HSE06-D3(BJ)//r²SCAN+rVV10 gives the reaction O-H* + Hf(NMe2)4 → O-Hf(NMe2)3* + HNMe2 (Hf(NMe2)4 = tetrakis(dimethylamido)hafnium) at a full inhibitor layer of 1-hexyne (bound by BuCCH + OH* → C6H9* + H2O; 5.0 per nm²), less one molecule per cell, on a-HfO$_2$ with a surface OH coverage of 6.7 per nm² (1.19 nm² cell) (remark: not checked against measurements; a surface atom is drawn up, over an unknown barrier; an unconfirmed saddle; one patch of a glass that a learned potential made) an energy of the transition state with respect to the separated reactants of 0.93 eV, an activation energy E$_a$ referenced to the adsorbed state of 1.76 eV and a ΔE$_{TS}$, inhibited minus uninhibited surface, each at its best site of 2.98 eV.
optB88-vdW//r²SCAN+rVV10 gives the reaction Co(CO)3(NO) → O* + C3CoNO3* at a full inhibitor layer of butanethiol (bound by BuSH → C4H9S* + ½ H2; 5.6 per nm²) on bare (100) face of TiN (1.78 nm² cell) (remark: not checked against measurements; a higher saddle may lie on the way; an unconfirmed saddle; the inhibitors move aside, over an unknown barrier; the reference layer relaxed to a lower form) an energy of the transition state with respect to the separated reactants of 2.28 eV and a ΔE$_{TS}$, inhibited minus uninhibited surface, each at its best site of 3.93 eV.
optB88-vdW//r²SCAN+rVV10 predicts that the reaction HfCp(OMe)3 → Hf(C5H5)(OMe)2* + OMe* (HfCp(OMe)3 = (cyclopentadienyl)trimethoxohafnium) at a full inhibitor layer of acetic acid (bound by AcOH → C2H3O2* + ½ H2; 6.7 per nm²), less one molecule per cell, on clean copper (111) surface (1.48 nm² cell) (remark: not checked against measurements; the inhibitors move aside, over an unknown barrier) has an energy of the transition state with respect to the separated reactants of 0.13 eV, an activation energy E$_a$ referenced to the adsorbed state of 1.07 eV, a ΔE$_{TS}$, inhibited minus uninhibited surface, each at its best site of 0.50 eV and a reaction energy before product desorption, relative to the separated reactants of -0.88 eV.
rev-vdW-DF2//r²SCAN+rVV10 predicts that the reaction Ta(NMe2)5 → Ta(NMe2)4* + NMe2* (Ta(NMe2)5 = pentakis(dimethylamido)tantalum) at a full inhibitor layer of butanethiol (bound by BuSH → C4H9S* + ½ H2; 6.1 per nm²), less one molecule per cell, on clean tungsten (110) surface (1.48 nm² cell) (remark: not checked against measurements; from a constrained structure, not a true saddle; the inhibitors move aside, over an unknown barrier; the reference layer relaxed to a lower form) has an energy of the transition state with respect to the separated reactants of 7.56 eV, an activation energy E$_a$ referenced to the adsorbed state of 8.14 eV and a ΔE$_{TS}$, inhibited minus uninhibited surface, each at its best site of 9.60 eV.
optB88-vdW//r²SCAN+rVV10 predicts that the reaction [C9H15N2]* + Ru(EtCp)2 → EtCp* + [C9H15N2]Ru(EtCp)* (Ru(EtCp)2 = bis(ethylcyclopentadienyl)ruthenium) at a full inhibitor layer of 1,3-diisopropylimidazol-2-ylidene (bound by IiPr → C9H15N2* + ½ H2; 1.9 per nm²) on clean ruthenium (0001) surface (1.57 nm² cell) (remark: not checked against measurements; from a constrained structure, not a true saddle) has an energy of the transition state with respect to the separated reactants of 5.52 eV and an activation energy E$_a$ referenced to the adsorbed state of 6.42 eV.